Q: What does transition-state theory on optB88-vdW//r2SCAN+rVV10 (no better than guessing on published processes) give for the initial uptake of bis(ethylcyclopentadienyl)ruthenium after the inhibitor aniline (100 Pa; a layer with a one-molecule gap in each cell wherever it stays) on pristine Ru(0001) compared to a-Ta₂O₅ with a surface OH density of 4.7 per nm² (precursor gas at 10 Pa) (remark: r2SCAN+rVV10 missed its lab check on sticking probabilities; first steps on ideal surfaces, not a film's selectivity; one patch of a glass that a learned potential made; the limits are for a further step that takes 1 s or no time; the slab has a lower form; this approach missed its lab check on selectivity; uptake on Ru(0001) may be too high; uptake on Ta2O5 is rough)?
A: The lower bound on the orders of magnitude by which uptake is faster on Ru(0001) than on Ta₂O₅ at 150 °C is 0.0 and the upper bound of log_10(r_Ru(0001)/r_Ta₂O₅), r = uptake rate, at 150 °C is 6.9.